Simulation summary

Zr6NiAl2 in P-62m by r2SCAN → 400–700 nm absorption cross section per volume of a sphere in water in the small-particle limit 15 μm²/μm³, 700–1350 nm absorption cross section per volume of a sphere in water in the small-particle limit 5.3 μm²/μm³
K2B4O5(OH)4·H2O in P-1 by r2SCAN → single-crystal elastic constant C24 2.2 GPa, single-crystal elastic constant C25 -2.3 GPa, single-crystal elastic constant C26 3.3 GPa, single-crystal elastic constant C34 0.6 GPa, single-crystal elastic constant C35 -1.0 GPa, single-crystal elastic constant C36 -0.9 GPa